Simulation summary

According to DFT-PBE, Ge1 Pb1 Si8 Sn2 in #8 has a volume per atom of 24.9 Å³ per atom.